According to PBE+D3(BJ), PtSSe [#11] has a DOS within ~0.4 eV of E_F of 0.196 states/eV per atom.

According to rev-vdW-DF2, neutral V_Ru in orthorhombic RuB2 (supercell size: 24 atoms) has a DOS within ~0.4 eV of E_F of 0.264 states/eV per atom.

At the rVV10 level, TiVMo2S8 [#2] shows a DOS within ~0.4 eV of E_F of 0.597 states/eV per atom, a degree of spin polarisation around E_F of 4.41 % and a max. atomic spin moment m_s of 0.609 μ_B.

At the r2SCAN level, neutral V_Au in Hf2Au [#139] (-0.75% biaxial strain in the (001) plane, 27-atom supercell) shows a DOS within ~0.4 eV of E_F of 0.479 states/eV per atom.

According to PBEsol, CaHgBi [#216] has a DOS within ~0.4 eV of E_F of 0.564 states/eV per atom.

At the LAK level, Zn_Al (site 1 of 2) in D022 TaAl3 (x_Zn = 6.67%) shows a DOS within ~0.4 eV of E_F of 0.197 states/eV per atom.

According to BLYP, neutral Nb_Ir in A15 Nb3Ir (supercell size: 32 atoms) has a DOS within ~0.4 eV of E_F of 0.835 states/eV per atom.

At the PBEsol level, neutral V_Si (4-fold site) in Si2CGe [#156] (supercell size: 36 atoms) shows a DOS within ~0.4 eV of E_F of 0.175 states/eV per atom.

According to LDA, Cu substituting for Ni in TiCoNiSi6 [Cm] (1 in 4) has a DOS within ~0.4 eV of E_F of 0.304 states/eV per atom.

According to PBE, neutral V_Pt in PtGe2 [#58] (supercell size: 24 atoms) has a DOS within ~0.4 eV of E_F of 0.386 states/eV per atom.

At the r2SCAN level, AuAg9In2 [P4/mmm] shows a DOS within ~0.4 eV of E_F of 0.282 states/eV per atom.

At the r2SCAN+D3(BJ) level, I substituting for Se in Ta3NbS7Se [P3m1] (1 in 4) (remark: doubtful: the cells may differ in a second way, such as a distortion that only some of them made, so their differences needn't come from the stated change) shows a DOS within ~0.4 eV of E_F of 0.516 states/eV per atom.